First-principles data

Mg2Cd4Zn2PTe7 (R3m), middle pair by vdW-DF2 (remark: doubtful: it includes the strain energy of another functional's geometry) -> interaction energy of the pair (negative for attraction) -0.108 eV
Sn3InGe11C3 (P1), close pair by DFT (r2SCAN) (remark: doubtful: the cells may differ in a second way, such as a distortion that only some of them made, so their differences needn't come from the stated change) -> interaction energy of the pair (negative for attraction) -0.144 eV
Pt3Cu16Au2Zn3 (C2), far pair by hybrid DFT (HSE06) (remark: doubtful: it includes the strain energy of another functional's geometry) -> interaction energy of the pair (negative for attraction) -0.063 eV
Ti15Te10Br2 (P-1), far pair by r2SCAN+SOC (remark: doubtful: it includes the strain energy of another functional's geometry) -> interaction energy of the pair (negative for attraction) -0.007 eV